(0 1 0) BeHg5Te6 surface (space group No. 8), 6.7 Å thick film
functional: DFT-HSE06
calculated electronic band gap: 1.7 eV

Rb2WClBr5 (space group No. 107), neutral vacant tungsten site (Vac(W)), 36 atoms/cell
functional: DFT-HSE06
remark: doubtful: a missing or small moment may come from starting with too little spin, or none
N(E) within ~0.4 eV of EF: 0.423 states/eV per atom

δ′-Ti2N
functional: DFT (LDA)
N(E) within ~0.4 eV of EF: 0.487 states/eV per atom

(10-10) BaPd2Ga surface (space group No. 194), 11.4 Å thick film
functional: r2SCAN+SOC
N(E) within ~0.2 eV of EF: 0.641 states/eV per atom

CaAgAl6 (space group P4/mmm)
functional: HSEsol+SOC
N(E) within ~0.4 eV of EF: 0.213 states/eV per atom

ScNi2Ge2 (space group I4/mmm), (100) surface, 7.7 Å film
functional: DFT-r2SCAN
nearest-neighbor distance averaged over all atoms: 2.391 Å
separation of the film's two opposite outermost atomic planes: 6.389 Å
shortest interatomic distance d_min: 2.269 Å

(1 1 0) NbRhCoGa surface (space group No. 216), 6.4 Å thick film
functional: DFT-r2SCAN
remark: doubtful
E_vac − EF: 4.4 eV

Sc2In3Ga3N8 (space group No. 156), substitutional boron on the gallium site (B(Ga)) (site 1 of 3), substituted fraction x = 1/12
functional: DFT-HSE06
remark: doubtful: the cell isn't fully relaxed
substitution energy: 1.0 eV

(10-10) Ti6CoS2 surface (space group No. 189), 11.6 Å thick film
functional: DFT-r2SCAN
remark: doubtful
E_vac − EF: 3.3 eV

Rh3Co5 (space group No. 119)
functional: DFT-r2SCAN
magnetization M: 1.6 μB/atom

SiO2 (space group No. 12), substitutional silver on the silicon site (Ag(Si)) (site 2 of 3), substituted fraction x = 1/12
functional: r2SCAN+D4
total magnetization of the cell: 1 μ_B
max. atomic spin moment ms: 0.322 μ_B

Sn2PSe2 (space group C2/m)
functional: r2SCAN+D3(BJ)
N(E) within ~0.4 eV of EF: 0.221 states/eV per atom

Ti2W3N5 (space group No. 187), neutral vacant nitrogen site (Vac(N)) (site 3 of 3), 40 atoms per supercell, pure elements as reference
functional: PET-OMat-S (machine-learned potential)
ΔEf: 0.6 eV

ZrMoO4 (space group I41/amd), (110) surface, 5.3 Å film
functional: DFT-PBEsol
magnetization M: 0.3 μB/atom

CaScPt2Ga2 (space group No. 164)
functional: DFT-PBEsol
frequency of the lowest Γ-point optical mode (negative values denote imaginary frequencies): 65.86 cm⁻¹

(11-20) Hg2Zn3Se2Te3 surface (space group No. 160), 6.5 Å thick film
functional: HISS
conduction band minimum below the vacuum level: 3.9 eV

stannite Cu2ZnSnSe4, substitutional sodium on the tin site (Na(Sn)), substituted fraction x = 1/4
functional: DFT-PBEsol
remark: doubtful
total magnetization of the cell: 0.329 μ_B
max. atomic spin moment ms: 0.017 μ_B

(1 1 0) Sr2Sn3O8 surface (space group No. 12), 5.6 Å thick film
functional: DFT-PBEsol
calculated min. direct gap: 2.146 eV

GeSi3C3Sn (space group P3m1)
functional: DFT-HSE06
remark: doubtful: it includes the strain energy of another functional's geometry
formation energy per atom: 0.4 eV atom⁻¹

A-site-ordered perovskite AgCu3V4O12, neutral vanadium-on-copper antisite, 40 atoms per supercell, pure elements as reference
functional: DFT-PBEsol
ΔEf: -3.6 eV

Hf2V3Rh (space group No. 166), neutral vanadium-on-rhodium antisite, 24 atoms per supercell, pure elements as reference
functional: DFT-HSE06
remark: doubtful: it includes the strain energy of another functional's geometry
ΔEf: 2.4 eV

HfMoGe (space group Pnma), (001) surface, 4.1 Å film
functional: DFT-HSE06
E_vac − EF: 4.5 eV

ZnCdSn2O6 (space group No. 146)
functional: DFT-PBEsol
effective mass of electrons: 0.16 m_e

Ir2CuZn5 (space group I4/mmm), In substituting for Zn (next to 2 Cu, 4 Ir and 6 Zn), 1 in 20
functional: TM
N(E) within ~0.4 eV of EF: 0.370 states/eV per atom